DFT results

Task: estimate the HSE06 on r²SCAN+rVV10 geometries result for centrosymmetric orthorhombic HfO2 (Pbcn) (polar-phase (011) in-plane lattice, ε∥ = +2%, this phase in its lowest-energy epitaxial orientation) (remark: not checked against measurements).
Answer: energy referenced to the polar Pca21 film 29.3 meV per formula unit